Calculated properties

CaMg3H8 (Immm), at 6 GPa
functional: GGA-PBEsol
lattice constant a: 6.241 Å
lattice constant b: 6.078 Å
lattice constant c: 6.362 Å
density: 1.666 g/cm³
mean distance to the nearest neighbour: 1.885 Å
shortest distance from H to its first shell of neighbours: 1.826 Å

ordered Hf0.5Ti0.5NbN2 (#25), +0.75% equibiaxial strain in (001)
functional: PET-MAD-S 1.6 (machine-learned potential)
volume: 10.8 Å³/atom

RuFe2Pd (#123)
functional: GGA-PBEsol
remark: not the ground state
net magnetic moment: 1.70 μB/atom

TaVO5 (#11), -1% equibiaxial strain in (100)
functional: GGA-PBE
longest distance from V to its first shell of neighbours: 2.003 Å
strain normal to the (100) plane: 0.964 %

ReSSe (#164)
functional: LDA
remark: doubtful: it includes the strain energy of another functional's geometry
formation energy: -0.31 eV/atom

RbK2VO4 (#2)
functional: r²SCAN
net magnetic moment: 0.00 μB/atom

gallium selenide, two-dimensional structure, uniaxial strain of +1.5% parallel to the shortest primitive vector, no Poisson relaxation
functional: HSE06@PBE
calculated band gap: 2.59 eV

MoSeTe (#186)
functional: rev-vdW-DF2
volume: 22.8 Å³/atom

B2 CuPd (#221)
functional: GGA-PBE
mean Fermi velocity: 3.727 10⁵ m/s
shear modulus (Hill average): 44.41 GPa
Young's modulus (Hill average): 121.4 GPa
elastic constant C11: 171.7 GPa
elastic constant C12: 142.5 GPa
elastic constant C44: 89.53 GPa

Pr2AuO4 (#139)
functional: SevenNet-l3i5 (machine-learned potential)
remark: without LO-TO splitting
highest zone-center phonon frequency: 499 cm-1

HfPtGe2 (#31), +2% biaxial strain in (001), no Poisson relaxation
functional: GGA-PBE
density of states within about 0.2 eV of the Fermi level: 0.404 states/eV per atom
energy relative to the unstrained cell: 11.45 meV/atom
mean in-plane stress, positive in tension: 4.973 GPa

La2Y2Lu2O9 (#156)
functional: GGA-PBE
remark: doubtful
hole mass (harmonic mean over directions): 6.162 m_e

ordered Cd0.5Zn0.5O (#166)
functional: WC
remark: doubtful: it includes the strain energy of another functional's geometry
energy relative to the P4/mmm structure: -71.64 meV/atom

gallium arsenide (#186), fixed InAs cell
functional: PBEsol+D3(BJ)
bulk modulus: 25 GPa
expt.: unstrained GaAs (zincblende, F-43m): bulk modulus 75.5 GPa (300 K)

Pb3HfSn2O9 (Cmmm)
functional: SevenNet-0 (machine-learned potential)
formation energy: -1.80 eV/atom

Zr2TiNiSi4 (#6), -2% equibiaxial strain in (010)
functional: GGA-PBEsol
longest distance from Ti to its first shell of neighbours: 2.752 Å
strain normal to the (010) plane: 1.800 %